First-principles data

| Formula | System | Functional | Wiberg bond order between the central Si and the leaving C | IAO-derived charge of the silicon center [e] | IAO charge on the leaving C [e] |
|---|---|---|---|---|---|
| first transition state in the aqueous cleavage of the Si-C bond of Si(OH)F2-CH2SiH3 (a cluster model of SiC or SiCO) by NH2O⁻ | 3 further explicit waters, etchant at 1 mol/L, associative path; at this point: 2 Si-O bonds form and H transfer | ωB97M-V/SMD//B3LYP-D4 | 0.73 | 1.83 | -1.12 |